Compound; Symmetry; Case; Theory; Ionization potential [eV]; experiment
ordered ZnS0.5Te0.5; P3m1, No. 156; (11-20)-oriented surface, 6.1 Å film; HSE06; 6.2; -
Cd5S4Te; R3m; (11-20) surface, 4.2 Å film; PBEsol; 5.8; -
cubic AlAs; -; (110)-oriented surface, 18.1 Å film; r2SCAN; 5.6; AlAs (F-43m): ionisation energy = 6 eV
ZnAs; Pbca; (010) surface, 7.3 Å film; HSE06@PBE; 5.3; -